* amorphous In-Ga-Zn oxide (In:Ga:Zn = 2:1:1), O atom (bonded to 1 In, 1 Ga and 1 Zn at 1.84 to 2.27 Å), defect-free, quenched sample 1: r2SCAN with semicore states (remark: such values missed their lab check; a learned potential made the glass) electric quadrupole coupling constant C_Q of the O-17 nucleus 3.78 MHz
* bare cubic TaN(100), distorted, C atom (bonded to 2 H, O and C) of intact adsorbed EtOH, coverage 0.65 per nm²: r2SCAN ΔSCF on r2SCAN+rVV10 geometries (remark: not checked against measurements; the thin slab distorts; the surface is metastable, as it has a lower form; the slab is probably too thin, so it may be 0.4 eV off; the hole is probably overscreened in this small cell) core-level C 1s binding-energy shift (relative to C bonded to 2 H, O and C in gaseous EtOH, after adding the adsorbate-free surface's work function) -1.13 eV, final-state (screening) part of the C 1s shift (relative to C bonded to 2 H, O and C in gaseous EtOH, after adding the adsorbate-free surface's work function) -2.34 eV
* interstitial H near the interface of SiO₂ on the polar faces of 4H-SiC, 2.4 Å into the 4H-SiC from interface 2, the C face, (000-1), of 4H-SiC against SiO2, bonded to 1 C + 1 Si at charge +1, bonded to 1 C at charge -1: DFT-HSE06 (remark: one site in one model; this method missed its lab check) +1/0 trap level above the valence band edge of 4H-SiC 0.36 eV, +1/0 charge-transition level with respect to the 4H-SiC CBM, positive below it 2.77 eV, E_t − E_v (+1/0), a-SiO₂ 2.74 eV, trap depth below the conduction band of amorphous SiO₂, +1/0 transition 4.73 eV, 0/-1 trap level above the valence band edge of 4H-SiC 2.08 eV, 0/-1 charge-transition level with respect to the 4H-SiC CBM, positive below it 1.06 eV
* rutile-type TiO₂ with 1 Zr substituted for Ti per 8 formula units, film orientation: (101), in-plane lattice: clamped to IrO₂, space group: P1̄, axes: ideal rutile cell: r2SCAN+rVV10 (remark: not checked against measurements; for one orientation of the dopants) lattice constant a 4.648 Å, unit cell parameter b 4.474 Å, lattice parameter c 3.005 Å, volume per formula unit 31.24 Å3, maximum deviation of the cell angles from 90° 1.3 °
* amorphous phase of In-Ga-Zn-O with 1:2:1 cation stoichiometry, O atom (bonded to 1 In and 2 Ga; 2.51 Å from the defect) at interstitial H (charge -1; as H on metal; nearest metals In at 1.8 Å, Ga at 2.2 Å, Ga at 2.7 Å, Zn at 3.1 Å and In at 3.1 Å): DFT-r2SCAN (remark: not checked against measurements; a learned potential made the glass; usually not the lowest form at this charge; without the cell's charged background, about 0.2 eV higher per unit of positive charge; with the core hole its sign may differ) initial-state O 1s core-level binding energy shift relative to the O average in the defect-free film -0.09 eV, initial-state contribution to the O 1s binding energy shift, referenced to the same atom with no defect present -0.27 eV
* single Ag atom on bicrystalline freestanding monolayer h-BN, 21.8° tilt boundary, 5-7 ring structure with B-B bonds: r2SCAN+rVV10 (remark: not checked against measurements) penetration barrier from above, relative to the landing site 5.45 eV, out-of-plane diffusion barrier across the sheet from the bottom side, from the landing site 5.21 eV
* amorphous In-Ga mixed oxide with a molar In-to-Ga ratio of 1:1, In atom (bonded to 4 O; 3.37 Å from the defect) at interstitial H (charge -1; as H on metal; nearest metals In at 1.8 Å, Ga at 2.3 Å, Ga at 2.9 Å, In at 3.0 Å and Ga at 3.2 Å): HSE06 on r2SCAN geometries (remark: such values missed their lab check, which had only other elements; a learned potential made the glass; usually not the lowest form at this charge) nuclear quadrupole interaction constant C_Q(¹¹⁵In) -356 MHz
* anatase titanium dioxide (space group I4₁/amd), hydrogen interstitial defect (Hᵢ), charge +1, Cs symmetry, local vibrational mode: the 2nd highest of 2, a bend or wag of H across its bond to O: DFT-r2SCAN (remark: may lie within the host's longitudinal optical band) ¹⁶O → ¹⁸O isotope shift of the harmonic frequency for an O atom 0.98 Å from the defect H atom -2.6 1/cm